an O vacancy in amorphous In-Ga oxide (In:Ga = 2:1) (mean over 3 sites with 3 In + 1 Ga around the O site) was studied in HSE06 (remark: a learned potential made the glass; not checked against measurements; the RPA puts such levels lower in energy; leaves out sites that trap nothing; some of its traps are shallow in r2SCAN, and may ionise in a larger cell), where its trap depth Ec − Et (2+/0) equals -0.59 eV.
Y,Si-codoped m-HfO2 (P21/c), 12.5% Y and 6.25% Si per cation site, compensating V_O on 3.12% of O sites (stress-free, one quasi-random Hf26Y4Si2O62 cell) was studied in r2SCAN+rVV10 (remark: not checked against measurements), where its min(apc, bpc, cpc) equals 5.186 Å, its pseudocubic lattice parameter bpc, with apc ≤ bpc ≤ cpc equals 5.188 Å and its long-axis lattice parameter of the pseudocubic cell equals 5.268 Å.
H2O adsorbed on a full inhibitor layer of acetic acid (bound by AcOH + OH* → C2H3O2* + H2O; 0.7 per nm²) on SiOCH, modeled as methylated amorphous SiO2 with 2.8 Si-CH3 and 1.4 OH per nm² (1.45 nm² cell, gas at 10 Pa) was studied in transition-state theory on rev-vdW-DF2//r2SCAN+rVV10 (remark: r2SCAN+rVV10 missed its lab check on layers' densities and losses; one patch of a glass that a learned potential made; the slab may have a lower form), where its base-10 logarithm of the equilibrium fractional coverage of the intact adsorbate at 250 °C, without reactions equals -6.9.
Within r2SCAN+rVV10, the reaction [C4H9S]* + Ru(EtCp)(dmpd) → dmpd* + [C4H9S]Ru(EtCp) (Ru(EtCp)(dmpd) = (2,4-dimethylpentadienyl)(ethylcyclopentadienyl)ruthenium) at a full inhibitor layer of butanethiol (bound by BuSH → C4H9S* + ½ H2; 5.6 per nm²) on clean TiN(100) surface (1.78 nm² cell) (remark: not checked against measurements; from a constrained structure, not a true saddle; the reference layer relaxed to a lower form) is found to have a ΔETS (vs. separated reactants) of 8.04 eV and an energy barrier with respect to the adsorbed state of 8.50 eV.